Crystal & Space group & Theory & Average electron effective mass [mₑ] \\
\hline
Cs5F4Br & C2/m & AM05 & 0.42 \\